compound & space group & system & functional & calculated electronic band gap [eV] \\
\hline
Ba4SbBr5 & #12 & - & HSE12 & 2.58 \\
CuPtCo & #107 & (1 0 0) slab, 5.3 Å thick layer & PBEsol & 0.00 \\
RbLiWO4 & I-4 & (100) surface, 11.5 Å film & HSE06 & 6.05 \\
W3Zr3N4 & #5 & (1 0 0) slab, 11.8 Å thick layer & r²SCAN & 0.00 \\